Calculated properties

fluorinated rutile GeO2(110), with 5.6 terminal F and 5.6 bridging F per nm², band of the Ge-F stretch of F bonded to Ge (6 modes per cell), cell covering 1.1 square nanometres
functional: r2SCAN+rVV10
remark: such values missed their lab check in r2SCAN+rVV10
ω_harm (intensity-weighted mean): 747 cm-1

bare Cu(111) surface, band of the twist of CH2 bonded to C and S (mixed with the rock of CH3 bonded to C; the higher in wavenumber of 2 such; one mode per cell) at the reacting site after the step EtSH → SEt* + H* (EtSH dissociates at a bond to H), cell covering 0.9 square nanometres
functional: DFT-PBEsol
remark: such values missed their lab check in r2SCAN+rVV10; the product may have lower forms
harmonic frequency ω: 1185 cm-1

clean (2 × 1) Si(001) surface, band of the antisymmetric Si-H stretch of SiH2 bonded to two Ge (one mode per cell) at the reacting site after the step SiH2(g) → SiH2* (at neighbouring atoms of two dimers in one row (bare Ge and bare Ge)), cell covering 2.4 square nanometres
functional: r2SCAN+rVV10
remark: the product may have lower forms
harmonic frequency ω: 2181 cm-1
anharmonic frequency (Morse estimate): 2100 cm-1
harmonic wavenumber after deuteration (H → D): 1577 cm-1

β-Si₃N₄(0001) with surface densities of 6.0 nm⁻² for NH₂ and 6.0 nm⁻² for NH, band of the symmetric N-H stretch of hydrogen-bonded NH2 bonded to Hf and Si (one mode per cell) at the reacting site before the step N-HfCl3* + NH3 → N-HfCl2(NH2)* + HCl (earlier: HfCl4 binds at N-H and loses Cl as HCl), cell covering 1.5 square nanometres
functional: rev-vdW-DF2
remark: such values missed their lab check in r2SCAN+rVV10
harmonic frequency ω: 3267 cm-1